compound	symmetry	case	functional	result
Hf2Ta3WC6	Cm	-	DFT (PBEsol)	density of states within about 0.4 eV of the Fermi level 0.316 states/eV per atom
orthorhombic In<sub>2</sub>B<sub>2</sub>AsSb<sub>3</sub>	Imm2, #44	under 0.5 GPa pressure	r2SCAN meta-GGA	density 6.178 g/cm³; mean distance to the nearest neighbour 2.348 Å; mean distance from the B site to its 6 nearest neighbours 2.689 Å
hexagonal MoSSe	P-6m2, #187	-0.75% (0001) biaxial strain	DFT-LDA	calculated smallest direct gap 1.070 eV
orthorhombic Sn<sub>2</sub>Cs<sub>2</sub>Cl<sub>3</sub>Br<sub>3</sub>	Pmm2, #25	-2.4% (001) biaxial strain	r2SCAN meta-GGA	longest distance from Br to its first shell of neighbours 3.086 Å; strain normal to the (001) plane 2.276 %